compound	space group	functional	net magnetic moment [μB/atom]
tetragonal AmOCl	No. 129	HSEsol	2.00